Task: estimate the DFT-HSE06 result for a carbon–carbon defect pair (C_N–C_N) in AlN (global-minimum configuration found for each charge state) (remark: the spin is unsure; not checked against measurements).
Answer: transition level ε(2+/0) measured from the VBM 1.43 eV, ∂(ε(+2/0) − E_VBM)/∂P -19 meV/GPa and pressure coefficient of the energy separation from the (+2/0) level up to the CBM 63 meV/GPa

Q: What does DFT-r2SCAN give for the O-site N dopant in amorphous InGaZnO (In/Ga/Zn = 2/2/1) (3-fold O site, pre-defect distances 1.86/1.92 Å to Ga and 2.17 Å to In) (remark: a learned potential made the glass; not checked against measurements, and a related check on crystals missed; one site in one model)?
A: The transition level ε(1+/1−) measured from the VBM is 0.68 eV.

Task: estimate the DD-r2SCAN result for Al on Zr's site next to Ti on Hf's site in HfZrO4 (Pc) (an ordered alloy, in its lowest form at each charge) (remark: its two charges lie on unlike sites or axes; not checked against measurements).
Answer: transition level ε(1−/2−) measured from the VBM 4.29 eV, ∂(ε(-1/-2) − E_VBM)/∂P 25 meV/GPa and pressure coefficient of the energy separation from the (-1/-2) level up to the CBM -12 meV/GPa

Q: What does r2SCAN with HSE06 band edges give for Bi on Al's site in GaAl3P4 (P-43m) (an ordered alloy) (remark: spin-orbit coupling matters here, and is left out)?
A: The transition level ε(2+/1+) measured from the VBM is 0.67 eV, the transition level ε(2+/1+) measured down from the CBM is 1.63 eV, the transition level ε(1+/0) measured from the VBM is 1.30 eV and the transition level ε(1+/0) measured down from the CBM is 1.00 eV.

Task: estimate the DFT-HSE06 result for In on Al's site in α-Al2O3 (R-3c) (net spin 0 μB at charge 0 and 1 μB at charge -1) (remark: one charge is never the lowest (negative U)).
Answer: transition level ε(0/1−) measured from the VBM 7.46 eV and transition level ε(0/1−) measured down from the CBM 0.66 eV

Task: estimate the DFT-r2SCAN result for a zirconium–arsenic defect pair (Zr_Si–As_Si) in alpha-quartz O2Si (μ_tot(q = +1) = 0 μB, μ_tot(q = 0) = 1 μB) (remark: one charge is never the lowest (negative U); this method missed its lab check).
Answer: transition level ε(1+/0) measured from the VBM 3.28 eV and transition level ε(1+/0) measured down from the CBM 3.33 eV

Q: What does dielectric-dependent range-separated hybrid r2SCAN give for As_Se in free-standing monolayer 1T-HfSe2 (remark: a shallow level, mostly set by the cell's size; depends on the cell's size; one charge is never the lowest in HSE06 (negative U); such values missed their lab check)?
A: The transition level ε(0/1−) measured from the VBM is 0.60 eV, the transition level ε(0/1−) measured down from the CBM is 1.46 eV and the charge-state transition energy E(0/-1) on the absolute vacuum scale is -5.90 eV.

Q: What does DFT-r2SCAN give for a substitutional tellurium impurity at the oxygen site (Te_O) in cubic In2O3 (M_tot = 0 μ_B at q = +6, M_tot = 1 μ_B at q = +5, metastable state at q = +6) (remark: it has rearranged away from the named sites; a lower state was found; one charge is never the lowest (negative U); an unsure charge correction; this method missed its lab check)?
A: The transition level ε(6+/5+) measured from the VBM is 0.52 eV and the transition level ε(6+/5+) measured down from the CBM is 1.15 eV.